Calculated properties

- cubic H$_{7}$Sc$_{4}$(2 2 1) surface (space group #215): DFT-r2SCAN specific surface energy 1.22 J/m^2
- NiOsO4 (space group Cmmm): DFT-r2SCAN E$_{f}$ -1.17 eV atom⁻¹
- C11b PdTi$_{2}$(1 0 3) surface: DFT-r2SCAN specific surface energy 1.92 J/m^2
- rhombohedral NiRh$_{4}$Si$_{2}$ (space group #166), double counting: fixed, kelvin: 600: r²SCAN+DMFT at 600 K with a fixed double counting proportion of states on the magnetic ions at the poorer edge of the DMFT band gap, defined as 0 if the gap is absent or set by a broad band 0.00 %
- Li2Cr2O7 (space group C2/c): DFT-r2SCAN magnetization M 0.00 Bohr magnetons per atom
- orthorhombic MnO$_{4}$V (space group #74), start: r²SCAN: spin-polarised G0W0 from r²SCAN E(lowest empty d) − E$_{CBM}$ (G0W0, r2SCAN starting point) 0.00 eV
- monoclinic C$_{3}$Hf$_{2}$Ti$_{2}$(1 0 1) surface (space group #12): DFT-r2SCAN work function φ 3.49 eV
- monoclinic BaMg$_{2}$O$_{3}$ (space group #12): AFQMC on cohesion (with the RPA's size correction) auxiliary-field QMC cohesive energy E$_{coh}$ 4.94 eV atom⁻¹, relative correlation contribution to the cohesive energy 34 %
- Ag2PdO2 (space group Immm): HSEsol E$_{f}$ -0.24 eV atom⁻¹
- tetragonal CaGdO$_{2}$ (space group #141): DFT-HSE06 theoretical band gap E$_{g}$ 0.00 eV
- VTe4 (space group P4/mcc): r²SCAN+rVV10 mass density 6.32 g cm⁻³, energy relative to competing phases 88 meV atom⁻¹, cohesion energy 3.20 eV atom⁻¹
- monoclinic CNNaO (space group #8): DFT-r2SCAN mass density 1.96 g cm⁻³, energy relative to competing phases 78 meV atom⁻¹, cohesion energy 5.12 eV atom⁻¹